Computed values

Pca2_1 Hf0.5Zr0.5O2 (111) slab in vacuum (5 cation layers), polar c axis, alternating Hf/Zr planes, 4 × (O → NH) per 45 Å² surface cell on each side
functional: r2SCAN on r2SCAN+rVV10 geometries
remark: not checked against measurements; includes the effect of the field from its faces' net charge
slab excess energy over the bulk crystal and isolated NH3 and H2O at 0 K, divided by the combined area of both faces: 3.082 J/m2
energy with respect to the bulk monoclinic (P21/c) phase and isolated NH3 and H2O molecules at 0 K: 927.8 meV per cation
ΔE per O → NH substitution vs. the bare slab (NH3 in, H2O out, negative if favorable): 1.182 eV

a free-standing (101) film of 8 cation layers cut from polar orthorhombic (Pca21) HfO2, polar axis c, with 1 × (O replaced by NH) on each face per 36 Å² cell
functional: LDA on r2SCAN+rVV10 geometries
remark: not checked against measurements; includes the effect of the field from its faces' net charge; it may have no barrier to the lower form; only metastable
slab excess energy over the bulk crystal and isolated NH3 and H2O at 0 K, divided by the combined area of both faces: 2.555 J/m2
energy with respect to the bulk monoclinic (P21/c) phase and isolated NH3 and H2O molecules at 0 K: 774.0 meV per cation
ΔE per O → NH substitution vs. the bare slab (NH3 in, H2O out, negative if favorable): 0.792 eV

a free-standing (111) film of 6 cation layers cut from polar orthorhombic (Pca21) ZrO2, polar axis c, bare
functional: r2SCAN+rVV10
remark: not checked against measurements; includes the effect of the field from its faces' net charge
surface excess energy per unit area relative to the parent crystal, averaged over both sides: 1.619 J/m2
ΔE_tot w.r.t. the bulk P21/c phase: 420.1 meV per cation